Simulation summary

Calculations on the reactant complex of the gas-phase protolysis IrF6 + H2O2 → Ir(OOH)F5 + HF (quartet) with r²SCAN-D4//ωB97X-D3(BJ) (remark: not checked against measurements; strong spin-orbit coupling is left out) yield a ΔH_298 with respect to the isolated reactants of -67.7 kJ mol⁻¹.

With DD-PBE0 on HSE06 geometries, we obtain for Os on Zr's site in monoclinic ZrO2 (P21/c) (charge 0, spin 1, about C1 symmetry, nucleus: O with 1 Os at 1.92 Å and 2 Zr at 2.08 to 2.22 Å, 1.92 Å from the atom with the most spin) an isotropic ¹⁷O HFCC of -5.13 MHz, an axial component of the ¹⁷O hyperfine tensor, (A∥ − A_iso)/2 of 6.47 MHz, a quadrupolar coupling constant χ of oxygen-17 of -3.56 MHz and an integrated spin magnetization in the atom's Voronoi volume of 0.158 electrons.

Calculations on the (Ti_Mg–B_Mg) defect complex in periclase (MgO) (charge -1, spin 1, about Cs symmetry, nucleus: B with 1 O at 1.35 Å, 1 Ti at 2.17 Å and 2 Mg at 2.51 Å, part of the defect, 2.17 Å from the atom with the most spin) with r²SCAN on HSE06 geometries (remark: in a test radical the isotropic part was over 25% off the all-electron value) yield an a_iso(¹¹B) of 138 MHz and a ¹¹B anisotropic hyperfine constant b (A∥ = a + 2b) of 14.2 MHz.

With transition-state theory on r²SCAN+rVV10, we obtain for a single Ru adatom on monolayer MoTe2 (remark: this method missed its lab check on barriers; the adatom is metastable, as it's lower once it enters or rearranges the surface) a per-path rate constant for hopping in the lowest-barrier direction at 25 °C of 0.0071 s⁻¹, a per-path rate constant for hopping in the lowest-barrier direction at 100 °C of 7.2 s⁻¹, a per-path rate constant for hopping in the lowest-barrier direction at 250 °C of 19000 s⁻¹ and a per-path rate constant for hopping in the lowest-barrier direction at 400 °C of 1.5e+06 s⁻¹.

With rev-vdW-DF2, we obtain for solid Cr(C10H16Si)(CO)3 (C10H16Si has SMILES Cc1ccc([Si](C)(C)C)cc1) (molecular crystal, space group P21/c, 4 formula units per primitive cell) a d_avg(Cr–C) of 2.091 Å, a shortest C···H contact between neighbouring molecules of 2.71 Å, a shortest O···H contact between neighbouring molecules of 2.46 Å, a shortest intermolecular d(H···H) of 2.28 Å and a shortest Cr···O contact between neighbouring molecules of 4.05 Å.

With PBEsol on r²SCAN geometries, we obtain for platinum hopping between interstitial positions in hexagonal ZrB2 (P6/mmm) (remark: not checked against measurements; may not be converged with the cell's size; a lower path may be missing) a formation energy of the highest transition state for Pt migration, referenced to bulk Pt of 11.74 eV.

Calculations on Co diffusion along the coincidence interface of Cu(111) with C-terminated 3C-SiC(-1-1-1) (matched at 13:9 surface cells, rotated by 13.9°, SiC strained by -1.4% and -1.4%) with GGA-PBEsol (remark: the same calculation in r2SCAN missed its lab check; an idealized interface) yield a migration barrier of the Co_Cu–V_Cu complex in the [-101] direction of 0.92 eV and a migration barrier of the Co_Cu–V_Cu complex in the [1-21] direction of 0.92 eV.

With r²SCAN+rVV10, we obtain for WZ Al0.67Sc0.33N(0001) between (0001)-oriented ruthenium plates with no voltage across them (8 cation planes thick, ordered alloy with zigzag chains of the rarer cation, hcp Ru strained to fit the film, abrupt single-domain model, with 1 N added for each outermost cation at its top interface, polarized toward the top interface, planes counted from the interface that the polarization points away from) (remark: not checked against measurements) an out-of-plane polar displacement of cations relative to anions in cation layer 7 of 0.51 Å and an out-of-plane polar displacement of cations relative to anions in cation layer 8 of 0.52 Å.

Calculations on the band of the symmetric Hf-Cl stretch of Cl bonded to Hf and In (mixed with the Hf-P stretch of P bonded to Hf and three In; one mode per cell) at the reacting site after the step HfCl4 → HfCl3* + Cl* on bare (110) surface of InP (1.5 nm² cell) with r²SCAN+rVV10 (remark: noisy force constants; the product may have lower forms) yield a harmonic vibrational wavenumber ν̃ of 347 cm-1.

Calculations on Nb_Ni in a-Ni60Nb40 (mean over sites) with r²SCAN (remark: not checked against measurements; a learned potential made the glass; only 2 sites gave a value) yield a ΔE_sub, reference: bulk Nb, bulk Ni of 1.06 eV.

With r²SCAN+rVV10, we obtain for antipolar o-ZrO2 (Pbca) with 6.25% of cation sites occupied by Sr and 12.5% by Ta (stress-free, one quasi-random Zr26Ta4Sr2O64 cell) a cell volume divided by the number of cation sites of 33.88 Å³.

With RPBE//rev-vdW-DF2, we obtain for CH2CH(CH2)N(ads) → CH2CHCH2(ads) + N(ads) on Al-terminated NiAl(100) (remark: not checked against measurements) a ΔE of reaction with adsorbates at infinite separation of -0.28 eV.

With r²SCAN, we obtain for osmium diffusion by exchange with a vacancy in hexagonal Ti3SiC2 (P6_3/mmc) (on Si's site, paired with a vacancy of Si) a Bader charge on Os in the most stable configuration of -1.88 e, an Os magnetic moment in the lowest-energy configuration of 0 Bohr magnetons, a defect relaxation volume in the ground state of 5.7 Å³, a minimum Os-Si distance in the ground state of 2.46 Å and a minimum Os-Ti distance in the ground state of 2.58 Å.

Calculations on Sc+V co-substituted HfO2 with the tetragonal P42/nmc structure (cation-site fractions: 9.38% Sc, 9.38% V) (stress-free, one quasi-random Hf26Sc3V3O64 cell) with r²SCAN+rVV10 (remark: the tetragonal cell is distorted, and is tetragonal only on average) yield an effective coordination number around O of 2.9 and a mean bond length around O of 2.054 Å.

With DD-RSH-CAM, we obtain for Be on La's site in hexagonal La2O3 (P-3m1) (remark: this method missed its lab check) a maximum stable charge state of 3 e and a minimum stable charge state of -1 e.

With r²SCAN+rVV10//rev-vdW-DF2, we obtain for MeCpH_ads → MeCp_ads + H_ads on Rh(100) (MeCpH: 1-methylcyclopentadiene) (remark: the same calculation in rev-vdW-DF2 missed its lab check) an intrinsic activation energy of the surface step, from the adsorbed reactant of 0.17 eV and an apparent activation energy relative to the gas-phase reactant of -2.92 eV.

With HSE, we obtain for an O vacancy with added F near the interface of Si4O5N2 on Si(001) (0.6 Å into the amorphous Si4O5N2 from interface 1) (remark: one site in one model; not checked against measurements) a binding energy with respect to atomic F (positive = exothermic binding), q = +1 → +1 of 6.77 eV, a binding energy with respect to atomic F (positive = exothermic binding), q = 0 → 0 of 5.70 eV, a binding energy with respect to atomic F (positive = exothermic binding), q = -1 → -1 of 6.72 eV, a binding energy relative to an isolated F atom with the Fermi level at the Si valence band maximum (positive = bound) of 6.15 eV, an E_bind (isolated F atom reference, E_F = E_V + E_g/2 of Si, > 0 if bound) of 5.70 eV and a binding energy referenced to a single F atom in vacuum (n-type limit with E_F at the Si CBM, positive for exothermic binding) of 6.23 eV.

Calculations on Mo deposition on an Mo(110) substrate by thermal ALD with sequential exposures to MoO2F2 and then CH3CH(CH3)OH (doses: 10 Pa for 2 s then 100 Pa for 10 s, with 5 s purges) with a mean-field microkinetic model on optB88-vdW//rev-vdW-DF2 (worse than guessing on published processes) (remark: this model missed its lab check; saturation is unsure, as dense layers rebuild the surface; no growth of Mo, with solid MoO2 favoured; that may be false, as this functional puts deposition too far uphill) yield a net Mo GPC at 200 °C of 0.00 atoms/nm².

Calculations on chlorine hopping between interstitial positions in orthorhombic Mo2C (Pbcn) (at the highest saddle for diffusion along [001], Cl next to 6 Mo and 4 C) with r²SCAN yield a Bader charge on Cl of -0.80 e and a Bader atomic volume of chlorine of 13.6 Å³.

Calculations on a C atom (in C2H7NSi; bonded to 3 H and N; one of 2 alike) of the adsorbed product of the step O-H* + O-SiH(NMe2)2* → (O)2SiH(NMe2)* + HNMe2 (earlier: SiH(NMe2)3 binds at O-H and loses NMe2 as HNMe2) on amorphous InGaZnO4 with 6.9 OH per nm² (coverage 0.86 per nm²) with r²SCAN ΔSCF on r²SCAN+rVV10 geometries (remark: its lab check passed, but had no case like this; one small patch, and a learned potential made the glass; the surface is metastable, as it has a lower form; the product may have lower forms) yield a C 1s binding energy (referenced to the vacuum level of the adsorbate-free surface, calibrated to one measured line) of 290.46 eV.

Calculations on a Ga atom (bonded to 6 O; 3.93 Å from the defect) at an O vacancy (charge 0; the missing O was bonded to 3 Ga; nearest metals Ga at 1.6 Å, Ga at 1.8 Å, Ga at 2.1 Å, Ga at 3.1 Å and Ga at 3.3 Å) in am-Ga2O3 with r²SCAN (remark: such values missed their lab check; a learned potential made the glass) yield a ⁷¹Ga quadrupole coupling constant (C_Q) of 11.2 MHz and an electric-field-gradient (EFG) asymmetry η of 0.54.

With spin-polarized r²SCAN+rVV10 on geometries relaxed without spin, we obtain for the TaN/o-Hf0.5Zr0.5O2/TaN stack in short circuit ((001)-oriented Pca2_1 film, Ta-terminated (111) electrodes) (8 cation planes thick, ordered alloy, rock-salt TaN strained to fit the film, abrupt single-domain model, polarization counted from cubic fluorite, with 1/2 O removed for each outermost cation at its top interface, at the bottom electrode) (remark: the same calculation in r2SCAN+rVV10 missed its lab check; an electrode reconstructed; includes any change in the interface's bonding) an n-type SBH difference between polarization states (away from minus toward the electrode) of -0.90 eV.

With r²SCAN+rVV10 on r²SCAN geometries, we obtain for one impact of a neutral 25 eV Ar atom on (001)-oriented hydroxylated monoclinic HfO2 with 7.6 bridging OH per nm² (incident along the normal, aimed at a point 0.1 Å from the highest Hf atom, on a line that passes 1.83 Å from O at the top and 1.78 Å from O 0.3 Å below the top, slab at 0 K, at the moment of the greatest force on the projectile) (remark: not checked against measurements; one trajectory, not a mean) a potential energy relative to the slab at rest and the projectile at infinity of 19.32 eV.

With HISS, we obtain for a Si vacancy with added H near the interface of SiO2 on 4H-SiC(11-20) (2.3 Å into the 4H-SiC from interface 1) (remark: one site in one model; shallow levels aren't counted; the passivant doesn't stay bonded at the defect; the defect moves or rebonds away from this site; its rebonding leaves an atom further out short of a bond; its depth differs with its charge) a trap charge state in equilibrium with E_F at E_v of 4H-SiC of 2 e and a stable charge state for E_F at the 4H-SiC conduction band minimum of -3 e.